Computed values

B3LYP-D4/C-PCM with no outer waters run on [Au(CH3N5)2(OH)2]+ in aqueous media, square planar, singlet, ligand bound by 2 ring N, protonated at ring N ×2; ligand, in any protonation state: 5-aminotetrazolate finished: r(Au–N_ring) = 2.041 Å, Au–OH distance = 1.974 Å